Formula & Space group & System & Theory & Result \\
\hline
K₂Rh₂SSe₃ & Cm & - & PBEsol & volume 21.8 Å³/atom \\
(010) Ba₂HPPd surface & P2₁/m & 8.8 Å film & r2SCAN & electron affinity 1.38 eV \\